HSE06 predicts that Na_Ca-Na_Ca in alpha-CaF₂ (in its lowest form at each charge) (remark: the supercell may bias an open shell's anisotropy; not checked against measurements) has a lowest of the three principal elastic dipole components, charge -1, Fermi level pinned to the VBM (positive = lattice dilation) of -0.3 eV, an intermediate principal value of the force dipole tensor (elastic dipole, positive for dilation of the crystal) in the -1 charge state, EF at the valence band top of 4.4 eV and a maximum eigenvalue of the elastic dipole tensor Pij for q = -1 and EF = E_VBM (positive = expansive) of 4.6 eV. HSE06 gives Cuᵢ-Mg_Al in alpha-Al₂O₃ [R3̄c, rhombohedral] (charge +1, spin 1/2, about C1 symmetry) a total spin population on the Al atoms of 0.00 electrons, a total spin population on the Cu atoms of 0.70 electrons, a total spin population on the Mg atoms of 0.00 electrons and a total spin population on the O atoms of 0.30 electrons.